Computed values

Within PBE0-D3(BJ)//ωB97X-D3(BJ), the gas-phase dissociative ionization e⁻ + InH2Et → InHEt + H⁺ + 2 e⁻ (remark: not checked against measurements) is found to have a thermochemical threshold at 0 K of 16.51 eV.

Within HSE06, substitutional As on the Si site paired with substitutional Mg on the Si site (As_Si–Mg_Si) in α-quartz silica (P3_221) (charge 0, spin 1/2, about C1 symmetry) (remark: HSE06, which gave the structure, may spread the hole too far) is found to have a spin population summed over all As atoms of 0.00 electrons, a spin population summed over all Mg atoms of -0.01 electrons, a spin population summed over all O atoms of 1.01 electrons and a spin population summed over all Si atoms of 0.00 electrons.

Ba7Al13 (P-3m1) (r2SCAN structure) was studied in PBEsol + Boltzmann transport with a constant relaxation time (remark: the same calculation in r2SCAN missed its lab check on Hall coefficients for a constant mean free path; a component's sign depends on the scattering that is assumed; so anisotropic that a polycrystal's value can lie far from the mean), where its 295 K ordinary Hall coeff. (low field, B along a, − for electrons, + for holes) equals 8.85 ×10⁻¹⁰ m³/C, its weak-field ordinary Hall constant at 295 K for a c-axis field (positive if hole-like) equals -2.04 ×10⁻¹⁰ m³/C and its directional mean of the ordinary Hall coefficient for ω_cτ ≪ 1 at 295 K (R_H < 0 for electrons) equals 5.22 ×10⁻¹⁰ m³/C.

Within ωB97X-D3(BJ), the gas-phase protolysis SiH3N(CH3)2 + N2H4 → SiH2(N(CH3)2)(NHNH2) + H2 is found to have an entropy of activation at 298 K and 1 bar (singlet pathway, from separated reactants) of -171.8 J/(mol K) and a ΔZPE‡ (singlet, relative to separated reactants) of -4.7 kJ/mol.

The etch step PF3(g) → F (on 1 Si) + PF2 (on 1 Si) (PF3 breaking its P-F bond) on clean Si(100)-p(2×2) surface with buckled dimers (1.18 nm² cell) was studied in HSE06-D3(BJ)//r2SCAN+rVV10 (remark: its electronic state is in doubt; its k-points omit Γ, so the gap may be too wide), where its calculated E_g of the thin slab with adsorbed products, surface states included equals 0.53 eV.

Within optB88-vdW//rev-vdW-DF2, SiH3SiH2* on Si-terminated TaSi2(10-12) (remark: the same calculation in rev-vdW-DF2 missed its lab check) is found to have a formation energy relative to SiH4(g) and H2(g) of -1.00 eV.

An In atom (neighbours O at 2.08, 2.08, 2.14, 2.31 and 2.31 Å; nearest metal Zn at 3.17 Å; 4.2 Å from the defect) at an O vacancy (charge +1; the missing O was bonded to 2 In and 2 Zn; nearest metals In at 1.9 Å, In at 2.3 Å, Zn at 2.3 Å, Zn at 2.4 Å and Zn at 3.4 Å) in a-InGaZnO (In:Ga:Zn = 1:3:2) was studied in HSE06 on r2SCAN geometries (remark: not checked against measurements; a learned potential made the glass; this method's Ga and In couplings were 30 to 70% too small in two measured radicals; the isotropic part lacks core polarization; this form is never the stable one in HSE06), where its ¹¹⁵In isotropic hyperfine coupling constant equals 407 MHz, its smallest-magnitude principal value of the ¹¹⁵In hyperfine tensor equals 402 MHz, its principal ¹¹⁵In hyperfine coupling constant of intermediate magnitude equals 402 MHz and its largest-magnitude principal value of the ¹¹⁵In hyperfine tensor equals 418 MHz.

B on Si's site next to a vacancy of Si in zinc-blende SiGe (F-43m) (an ordered alloy, charge 0, spin 1/2, about Cs symmetry, nucleus: Si with 4 Ge at 2.39 to 2.44 Å, 5.91 Å from the atom with the most spin, mean of 2 alike) was studied in PBEsol on HSE06 geometries, where its Voronoi atomic spin population ρ equals 0.031 electrons.